MgCuSn [F-43m, cubic] by r2SCAN+SOC + Boltzmann transport (remark: the same calculation in r2SCAN missed its lab check) => resistivity due to electron-phonon scattering at 295 K 6.07 μΩ·cm, resistivity due to electron-phonon scattering at 373 K 7.81 μΩ·cm, resistivity due to electron-phonon scattering at 673 K 14.4 μΩ·cm
NiAs-type NiBi by RPBE + Boltzmann transport with electron-phonon scattering (remark: the same calculation in r2SCAN missed its lab check) => electron-phonon resistivity at 295 K along [100] 10.0 μΩ·cm, phonon-limited electrical resistivity along c at 295 K 14.8 μΩ·cm, phonon-limited electrical resistivity at 295 K from the direction-averaged conductivity 11.2 μΩ·cm, phonon-limited electron mean free path at 295 K, calculated as ρλ divided by the phonon-limited resistivity 8.11 nm
B2 ScPd by PBEsol + Boltzmann transport (remark: the same calculation in r2SCAN missed its lab check) => resistivity due to electron-phonon scattering at 295 K 11.6 μΩ·cm, resistivity due to electron-phonon scattering at 373 K 14.7 μΩ·cm, resistivity due to electron-phonon scattering at 673 K 25.6 μΩ·cm
Al8Mo3 [C2/m] by PBEsol + Boltzmann transport (remark: the same calculation in r2SCAN missed its lab check; it has a gap in HSE06, so may be no metal) => intrinsic (phonon) resistivity ρxx along a at 295 K 178 μΩ·cm, phonon-limited resistivity at 295 K, yy component, along b 298 μΩ·cm, ρzz at 295 K (phonon-limited) 209 μΩ·cm, phonon-limited resistivity at 295 K, xz component -43.6 μΩ·cm, orientationally averaged phonon-limited resistivity at 295 K 209 μΩ·cm
Heusler Rh2CuSn [Fm-3m] by PBEsol + Boltzmann transport (remark: the same calculation in r2SCAN missed its lab check) => resistivity due to electron-phonon scattering at 295 K 4.75 μΩ·cm, resistivity due to electron-phonon scattering at 373 K 6.07 μΩ·cm, resistivity due to electron-phonon scattering at 673 K 10.9 μΩ·cm
LiCu2Ge [Fm-3m, cubic] by RPBE + Boltzmann transport with electron-phonon scattering (remark: the same calculation in r2SCAN missed its lab check) => resistivity due to electron-phonon scattering at 295 K 8.42 μΩ·cm, phonon-limited electron mean free path at 295 K, calculated as ρλ divided by the phonon-limited resistivity 11.7 nm
CsCl-type LaAg [Pm-3m] by RPBE + Boltzmann transport with electron-phonon scattering (remark: the same calculation in r2SCAN missed its lab check; the lattice has imaginary phonons at 295 K in one or more functionals; the phonons aren't converged) => resistivity due to electron-phonon scattering at 295 K 30.7 μΩ·cm, phonon-limited electron mean free path at 295 K, calculated as ρλ divided by the phonon-limited resistivity 3.97 nm
RhBe [Pm-3m, cubic] by r2SCAN + Boltzmann transport with electron-phonon scattering (remark: this method missed its lab check) => resistivity due to electron-phonon scattering at 295 K 6.00 μΩ·cm, phonon-limited electron mean free path at 295 K, calculated as ρλ divided by the phonon-limited resistivity 9.13 nm
D0a MoNi3, cell chosen so that a < b by RPBE + Boltzmann transport (remark: the same calculation in r2SCAN missed its lab check) => electron-phonon resistivity at 295 K along [100] 52.0 μΩ·cm, electrical resistivity due to phonon scattering at 295 K, current along b 10.8 μΩ·cm, phonon-limited electrical resistivity along c at 295 K 66.5 μΩ·cm, orientationally averaged phonon-limited resistivity at 295 K 23.7 μΩ·cm
Al5W [P6322] by r2SCAN + Boltzmann transport (remark: this method missed its lab check) => electron-phonon resistivity at 295 K along [100] 9.66 μΩ·cm, phonon-limited electrical resistivity along c at 295 K 13.8 μΩ·cm, orientationally averaged phonon-limited resistivity at 295 K 10.7 μΩ·cm
Hf2Ge [I4/mcm, tetragonal] by r2SCAN + Boltzmann transport with electron-phonon scattering (remark: this method missed its lab check) => electron-phonon resistivity at 295 K along [100] 35.5 μΩ·cm, phonon-limited electrical resistivity along c at 295 K 13.8 μΩ·cm, phonon-limited electrical resistivity at 295 K from the direction-averaged conductivity 23.3 μΩ·cm, phonon-limited electron mean free path at 295 K, calculated as ρλ divided by the phonon-limited resistivity 8.30 nm
TiCr2 [Fd-3m] by RPBE + Boltzmann transport (remark: the same calculation in r2SCAN missed its lab check) => resistivity due to electron-phonon scattering at 295 K 16.1 μΩ·cm, resistivity due to electron-phonon scattering at 373 K 21.2 μΩ·cm, resistivity due to electron-phonon scattering at 673 K 40.7 μΩ·cm
ZrP [Fm-3m] by r2SCAN+SOC + Boltzmann transport (remark: the same calculation in r2SCAN missed its lab check; the mean free path is too short for Boltzmann transport to be reliable) => resistivity due to electron-phonon scattering at 295 K 27.8 μΩ·cm, resistivity due to electron-phonon scattering at 373 K 35.5 μΩ·cm, resistivity due to electron-phonon scattering at 673 K 63.1 μΩ·cm
rock-salt SnAs by RPBE + Boltzmann transport (remark: the same calculation in r2SCAN missed its lab check; the phonons aren't converged) => resistivity due to electron-phonon scattering at 295 K 11.5 μΩ·cm, resistivity due to electron-phonon scattering at 373 K 14.6 μΩ·cm, resistivity due to electron-phonon scattering at 673 K 26.7 μΩ·cm
Li2AgIn [F-43m] by RPBE + Boltzmann transport with electron-phonon scattering (remark: the same calculation in r2SCAN missed its lab check) => resistivity due to electron-phonon scattering at 295 K 9.73 μΩ·cm, phonon-limited electron mean free path at 295 K, calculated as ρλ divided by the phonon-limited resistivity 10.6 nm
CsCl-type CuBe by RPBE + Boltzmann transport (remark: the same calculation in r2SCAN missed its lab check) => resistivity due to electron-phonon scattering at 295 K 4.40 μΩ·cm, resistivity due to electron-phonon scattering at 373 K 5.89 μΩ·cm, resistivity due to electron-phonon scattering at 673 K 11.3 μΩ·cm
CaNi2Si2 [I4/mmm, tetragonal] by r2SCAN + Boltzmann transport (remark: this method missed its lab check) => electron-phonon resistivity at 295 K along [100] 13.5 μΩ·cm, phonon-limited electrical resistivity along c at 295 K 12.0 μΩ·cm, orientationally averaged phonon-limited resistivity at 295 K 13.0 μΩ·cm
Pt2Si [I4/mmm] by r2SCAN+SOC + Boltzmann transport (remark: the same calculation in r2SCAN missed its lab check) => electron-phonon resistivity at 295 K along [100] 5.53 μΩ·cm, phonon-limited electrical resistivity along c at 295 K 4.54 μΩ·cm, orientationally averaged phonon-limited resistivity at 295 K 5.16 μΩ·cm
L12 VIr3 by r2SCAN + Boltzmann transport (remark: this method missed its lab check) => resistivity due to electron-phonon scattering at 295 K 10.7 μΩ·cm, resistivity due to electron-phonon scattering at 373 K 13.9 μΩ·cm, resistivity due to electron-phonon scattering at 673 K 26.4 μΩ·cm
Ag2ScAl [Fm-3m] by r2SCAN+SOC + Boltzmann transport (remark: the same calculation in r2SCAN missed its lab check) => resistivity due to electron-phonon scattering at 295 K 17.7 μΩ·cm, resistivity due to electron-phonon scattering at 373 K 22.6 μΩ·cm, resistivity due to electron-phonon scattering at 673 K 40.9 μΩ·cm
NbNiB [Cmcm, orthorhombic], c < a < b setting by r2SCAN + Boltzmann transport with electron-phonon scattering (remark: this method missed its lab check) => electron-phonon resistivity at 295 K along [100] 19.3 μΩ·cm, electrical resistivity due to phonon scattering at 295 K, current along b 65.6 μΩ·cm, phonon-limited electrical resistivity along c at 295 K 23.5 μΩ·cm, phonon-limited electrical resistivity at 295 K from the direction-averaged conductivity 27.4 μΩ·cm, phonon-limited electron mean free path at 295 K, calculated as ρλ divided by the phonon-limited resistivity 5.62 nm
CaHg2 [P6/mmm] by RPBE + Boltzmann transport with electron-phonon scattering (remark: the same calculation in r2SCAN missed its lab check) => electron-phonon resistivity at 295 K along [100] 38.6 μΩ·cm, phonon-limited electrical resistivity along c at 295 K 25.2 μΩ·cm, phonon-limited electrical resistivity at 295 K from the direction-averaged conductivity 32.8 μΩ·cm, phonon-limited electron mean free path at 295 K, calculated as ρλ divided by the phonon-limited resistivity 4.96 nm
eta2-CuAl [C2/m] by PBEsol + Boltzmann transport (remark: the same calculation in r2SCAN missed its lab check) => intrinsic (phonon) resistivity ρxx along a at 295 K 5.64 μΩ·cm, phonon-limited resistivity at 295 K, yy component, along b 3.90 μΩ·cm, ρzz at 295 K (phonon-limited) 4.78 μΩ·cm, phonon-limited resistivity at 295 K, xz component 0.666 μΩ·cm, orientationally averaged phonon-limited resistivity at 295 K 4.62 μΩ·cm
C40 NbSi2 by RPBE + Boltzmann transport (remark: the same calculation in r2SCAN missed its lab check) => electron-phonon resistivity at 295 K along [100] 44.0 μΩ·cm, phonon-limited electrical resistivity along c at 295 K 24.1 μΩ·cm, orientationally averaged phonon-limited resistivity at 295 K 34.5 μΩ·cm
D022 Al3Ta, tetragonal D0_22-ordered, space group I4/mmm (No. 139) by r2SCAN+SOC + Boltzmann transport (remark: the same calculation in r2SCAN missed its lab check) => electron-phonon resistivity at 295 K along [100] 28.5 μΩ·cm, phonon-limited electrical resistivity along c at 295 K 43.4 μΩ·cm, orientationally averaged phonon-limited resistivity at 295 K 32.2 μΩ·cm
AuCu3-type YTl3 by r2SCAN + Boltzmann transport with electron-phonon scattering (remark: this method missed its lab check) => resistivity due to electron-phonon scattering at 295 K 17.2 μΩ·cm, phonon-limited electron mean free path at 295 K, calculated as ρλ divided by the phonon-limited resistivity 6.77 nm
hcp Cs by r2SCAN + Boltzmann transport with electron-phonon scattering => electron-phonon resistivity at 295 K along [100] 7.24 μΩ·cm, phonon-limited electrical resistivity along c at 295 K 7.13 μΩ·cm, phonon-limited electrical resistivity at 295 K from the direction-averaged conductivity 7.21 μΩ·cm, phonon-limited electron mean free path at 295 K, calculated as ρλ divided by the phonon-limited resistivity 44.2 nm
Cu2As [P4/nmm] by PBEsol + Boltzmann transport (remark: the same calculation in r2SCAN missed its lab check) => electron-phonon resistivity at 295 K along [100] 11.8 μΩ·cm, phonon-limited electrical resistivity along c at 295 K 15.2 μΩ·cm, orientationally averaged phonon-limited resistivity at 295 K 12.7 μΩ·cm
LiRh2Ge [Fm-3m] by RPBE + Boltzmann transport with electron-phonon scattering (remark: the same calculation in r2SCAN missed its lab check) => resistivity due to electron-phonon scattering at 295 K 3.93 μΩ·cm, phonon-limited electron mean free path at 295 K, calculated as ρλ divided by the phonon-limited resistivity 29.0 nm
Cu3Au-type PdCu3 by r2SCAN+SOC + Boltzmann transport (remark: the same calculation in r2SCAN missed its lab check) => resistivity due to electron-phonon scattering at 295 K 2.80 μΩ·cm, resistivity due to electron-phonon scattering at 373 K 3.57 μΩ·cm, resistivity due to electron-phonon scattering at 673 K 6.29 μΩ·cm
LuRh3B2 [P6/mmm, hexagonal] by RPBE + Boltzmann transport (remark: the same calculation in r2SCAN missed its lab check; the mean free path is too short for Boltzmann transport to be reliable) => electron-phonon resistivity at 295 K along [100] 93.8 μΩ·cm, phonon-limited electrical resistivity along c at 295 K 16.5 μΩ·cm, orientationally averaged phonon-limited resistivity at 295 K 36.6 μΩ·cm
CsCl-type LuIr by PBEsol + Boltzmann transport with electron-phonon scattering (remark: the same calculation in r2SCAN missed its lab check; may not be converged) => resistivity due to electron-phonon scattering at 295 K 3.88 μΩ·cm, phonon-limited electron mean free path at 295 K, calculated as ρλ divided by the phonon-limited resistivity 47.1 nm